monoclinic HfO2 (space group P2_1/c, No. 14), neutral vacant O site (Va_O), 4e (0.05, 0.74, 0.52), O-rich environment by DFT-r2SCAN => formation energy 6.77 eV
Ag2S (space group Cmcm, No. 63), (102) surface, Ag2S-terminated, with Ag2S beneath, from the bulk band edges by DFT-r2SCAN => electron affinity 4.23 eV [expt.: Ag2S (P21/c): electron affinity = 3.66 eV]
Al3Ga2Ba3 (space group P6_3/mmc, No. 194), (0001) surface, terminated by half a plane of Ba, with Ga beneath by DFT-r2SCAN => surface energy 0.43 J/m²
CdHgS2 (space group Pna2_1, No. 33), (110) surface, CdS-terminated, with CdS beneath, from the bulk band edges by DFT-HSE06 => ionization potential 6.26 eV
Cu3Au-type SnPt3, (110) surface, terminated by half a plane of PtSn, with 2 Pt beneath by DFT-r2SCAN => surface energy 1.61 J/m²
VO2(M1) (space group P2_1/c, No. 14) by r2SCAN+U => energy above hull 9 meV/atom, density 4.64 g/cm³ [expt.: density = 4.65 g/cm³]
Cd2Ge2As3P (space group C2, No. 5), vacant P site (Va_P) by r2SCAN+rVV10 with HSE06 band edges => unpaired electrons (charge 0) 1, unpaired electrons (charge -1) 0.00
Mg2P2Se6 (space group R-3, No. 148), S-on-Se substitution (S_Se), growth conditions giving the lowest defect formation energy by r2SCAN+rVV10 with HSE06 band edges (remark: further charges may be stable) => formation energy with Fermi level at valence band top (charge 0) 0.03 eV
YSr2SbO6 (space group P2_1/c, No. 14) by DFT-r2SCAN => volume 14.1 Å³ per atom
Mg2VN3 (space group Cmc21), N vacancy, site 8b at 0.15 0.18 0.58 by r2SCAN with HSE06 band edges (remark: further charges may be stable) => zero phonon line (electron capture at charge +2) 2.07 eV, relaxation energy (electron capture at charge +2) 0.46 eV, mean phonon energy (electron capture at charge +2) 59 meV, lower bound on the Huang Rhys factor (electron capture at charge +2) 7.7, classical barrier to nonradiative capture (electron capture at charge +2) 1.42 eV, emission peak if radiative (electron capture at charge +2) 1.61 eV
BaZr2F10 (space group C2/c), F vacancy, site 8f at 0.15 0.21 0.07, in the growth that favours it most by r2SCAN with HSE06 band edges => formation energy with Fermi level in mid gap -2.08 eV
Ge5Te6 (space group R-3m, No. 166) by r2SCAN+rVV10 => exfoliation energy 22.3 meV/Å², exfoliation energy 29 meV/atom, layer states at Fermi level 0.56 per eV per atom, layer work function 4.93 eV, layer thickness between outermost nuclei 17.69 Å
ReI3 (space group P2_1/m, No. 11), Te-on-I substitution (Te_I), Wyckoff 4f, x = 0.15, y = 0.59, z = 0.98, chemical potentials from the competing phases the host would decompose into by r2SCAN+rVV10 with HSE06 band edges => formation energy with Fermi level in mid gap 1.22 eV
MoSe1.767Te0.233 (space group P6_3/mmc, No. 194), disordered solid solution by DFT-HSE06 => calculated band gap 1.38 eV
LaAgTiO4 (space group P4/nmm), (100) surface, ending in LaAgTiO4 over LaAgTiO4, from the bulk band edges by DFT-r2SCAN => ionization potential 5.44 eV
TaLaBa2O6 (space group P2_1/c, No. 14), vacant O site (Va_O), Wyckoff 4e, x = 0.2, y = 0.0, z = 0.27 by r2SCAN with HSE06 band edges (remark: further charges may be stable) => transition level above valence band (+2/+1) 3.59 eV, transition level below conduction band (+2/+1) 1.50 eV, transition level above valence band (+1/0) 4.43 eV, transition level below conduction band (+1/0) 0.66 eV